## Hf6Si2P in P31m, trigonal
BEEF-vdW results
density of states within about 0.4 eV of the Fermi level: 0.378 states/eV per atom

## Ti7As2S2 in Imm2, orthorhombic
r2SCAN+SOC results
density of states within about 0.4 eV of the Fermi level: 0.619 states/eV per atom

## TaNiCuZn in F-43m, cubic
rev-vdW-DF2 results
density of states within about 0.4 eV of the Fermi level: 0.452 states/eV per atom

## FePd2Se2 in Ibam, orthorhombic
GGA-PBEsol results
density of states within about 0.4 eV of the Fermi level: 0.548 states/eV per atom
spin polarisation near the Fermi level: -3.05 %

## Ti2Ni9Sb in P4/mmm, tetragonal
rev-vdW-DF2 results
density of states within about 0.4 eV of the Fermi level: 0.483 states/eV per atom

## Y2HfIr3 in P4/mmm, tetragonal, point defect V_Ir[0] (12-fold site), 24-atom cell
r2SCAN meta-GGA results
density of states within about 0.4 eV of the Fermi level: 0.526 states/eV per atom

## ordered Al3Te2.5Se1.5 in Pm, monoclinic
rev-vdW-DF2 results
density of states within about 0.4 eV of the Fermi level: 0.197 states/eV per atom
energy of mixing from Al3Se4 and Al3Te4 in the R-3m structure: 28.79 meV/atom

## PtGaSi in F-43m, Sb substituting for Si, 1 in 8
N12 results
density of states within about 0.4 eV of the Fermi level: 0.288 states/eV per atom

## CsTe2O6 in Fd-3m, neutral Te interstitial, 36-atom cell
GGA-PBEsol results
density of states within about 0.4 eV of the Fermi level: 0.006 states/eV per atom

## ZrPd2Au in I4/mmm, tetragonal
HISS results
density of states within about 0.4 eV of the Fermi level: 0.262 states/eV per atom

## Ta2TiSi3C6 in P3m1, B substituting for C (site 5 of 6), 1 in 18
HSE03+SOC results
density of states within about 0.4 eV of the Fermi level: 0.258 states/eV per atom

## face-centered cubic Pt, point defect Sn_Pt, 1 in 27
HISS results
density of states within about 0.4 eV of the Fermi level: 1.029 states/eV per atom

## HfRh2Ga in P4/mmm, tetragonal, point defect Hf_Rh[0], 32-atom cell
GGA-PBEsol results
density of states within about 0.4 eV of the Fermi level: 0.477 states/eV per atom

## MnFe2PtNi2 in Pm, monoclinic, point defect Li_Ni (next to 6 Fe, 2 Mn, 3 Ni and 1 Pt), 12.5% Li
HSE06 hybrid DFT results
density of states within about 0.4 eV of the Fermi level: 0.312 states/eV per atom
spin polarisation near the Fermi level: -35.12 %
net spin moment of the cell: 47.24 μB
largest spin moment on one atom: 3.996 μB

## WMo2Ge3Si3 in Cm, monoclinic
rev-vdW-DF2 results
density of states within about 0.4 eV of the Fermi level: 0.182 states/eV per atom

## Ga4N2AsSb in P-4m2, tetragonal, point defect Ga_As[0], 32-atom cell
r2SCAN+SOC results
remark: doubtful
density of states within about 0.4 eV of the Fermi level: 0.212 states/eV per atom

## WPt6Ni in P4/mmm, tetragonal, point defect Au_Pt (next to 8 Pt and 4 W), 1 in 24
HISS results
density of states within about 0.4 eV of the Fermi level: 0.365 states/eV per atom
spin polarisation near the Fermi level: -23.60 %
net spin moment of the cell: 5.346 μB
largest spin moment on one atom: 0.989 μB

## Mg14InGa in P4/mmm
HSE06 hybrid DFT results
remark: doubtful
density of states within about 0.4 eV of the Fermi level: 0.329 states/eV per atom

## NbW2MoS8 in Imm2, orthorhombic, point defect Ga_W, 1 in 4
r2SCAN+D3(BJ) results
density of states within about 0.4 eV of the Fermi level: 0.459 states/eV per atom

## CaRuRhC2 in I-4m2, tetragonal, point defect Pd_Ru, 1 in 5
TPSS results
density of states within about 0.4 eV of the Fermi level: 0.306 states/eV per atom

## Y5Co2Cu in Fmmm, orthorhombic
HSE06 hybrid DFT results
density of states within about 0.4 eV of the Fermi level: 0.736 states/eV per atom

## Zr3Ni4Si4 in Immm, orthorhombic
SG4 results
density of states within about 0.4 eV of the Fermi level: 0.416 states/eV per atom

## HfZr4TiN6 in P3m1, trigonal, point defect Mo_Zr (site 1 of 4), 1 in 16
GGA-PBEsol results
density of states within about 0.4 eV of the Fermi level: 0.346 states/eV per atom

## Ru2Ni2Cu3 in R3m
MS0 results
density of states within about 0.4 eV of the Fermi level: 0.928 states/eV per atom

## ordered Zr0.875Ti0.125N in P4/mmm, tetragonal, point defect V_Zr[0] (site 1 of 3), 32-atom cell
GGA-PBEsol results
density of states within about 0.4 eV of the Fermi level: 0.343 states/eV per atom

## Fe5CoSi2 in P-4m2
r2SCAN-L results
density of states within about 0.4 eV of the Fermi level: 0.660 states/eV per atom
spin polarisation near the Fermi level: -3.58 %
largest spin moment on one atom: 2.572 μB

## V4Mo5 in C2/m, neutral Mo vacancy (site 2 of 3), 36-atom cell
HISS results
density of states within about 0.4 eV of the Fermi level: 0.591 states/eV per atom

## YRh3P in I4mm, Pt substituting for Rh (12-fold site), 1 in 15
r2SCAN meta-GGA results
density of states within about 0.4 eV of the Fermi level: 0.510 states/eV per atom

## 1T-NbS2, point defect Se_S, 5.56% Se
HSE06+D3(BJ) results
remark: doubtful: the cells may differ in a second way, such as a distortion that only some of them made, so their differences needn't come from the stated change
density of states within about 0.4 eV of the Fermi level: 0.298 states/eV per atom

## Ag5BiTe6 in C2/m, monoclinic
rMS-RPBEl results
density of states within about 0.4 eV of the Fermi level: 0.502 states/eV per atom

## TaNi3 in P63/mmc, hexagonal, point defect Mo_Ta, 1 in 6
r2SCAN+SOC results
density of states within about 0.4 eV of the Fermi level: 0.568 states/eV per atom

## TaW3S2Se6 in P3m1, trigonal, point defect V_Se[0] (site 2 of 6), 36-atom cell
DFT-LDA results
remark: doubtful: the average over energy may be far from the value at the Fermi level itself, and can even change the other way
density of states within about 0.4 eV of the Fermi level: 0.242 states/eV per atom